Ti substituting for Si at the coincidence interface of tetragonal WSi2(110) with Ti-terminated TiN(111), one solute atom per 0.71 nm², matched at 4:9 surface cells, rotated by 0.2°, TiN strained by 1.2% and 0.4%; r2SCAN (remark: not checked against measurements; an idealized interface, with no sites tried inside the TiN; the conductor would break within itself first); free-surface segregation energy from a substitutional site in bulk WSi2 (negative if bound) (solute on the TiN fracture surface): 0.87 eV
indium arsenide (InAs) [F$\bar{4}$3m, cubic], in shear on (110) along [001], other stresses relaxed; RPBE (remark: the same calculation in r2SCAN missed its lab check); ideal shear strength (first peak of the true stress): 7.35 GPa
wurtzite gallium nitride, Mn–F complex (MnGa–FN), charge +2, spin 2, about Cs symmetry, nucleus: Ga with 4 N at 1.94 to 1.97 Å, 3.3 Å from the atom with the most spin; DD-PBE0 on HSE06 geometries (remark: the isotropic part lacks core polarization); isotropic ⁶⁹Ga hyperfine coupling a: 17.0 MHz; axial ⁶⁹Ga hyperfine coupling b (A∥ = a + 2b): 1.05 MHz
a-In–Ga–Zn–O with cation ratio In:Ga:Zn = 4:1:1, O atom (bonded to 2 In and 1 Zn at 1.94 to 2.13 Å), defect-free, quenched sample 5; LAK on r²SCAN geometries (remark: such values missed their lab check; a learned potential made the glass; the sign means little, as η is near 1); quadrupole coupling C_Q of ¹⁷O: 4.42 MHz